Calculated properties

compound; space group; method; net spin moment [μB per atom]
CuHfO3; Cc, no. 9; r2SCAN; 0.0
W5O2N6; P63mc, no. 186; HSE06; 0.0
GaHfSbO6; P321; r²SCAN+rVV10; 0.0
NaMn6O8(PO4); I41/acd, no. 142; HSE06; 1.2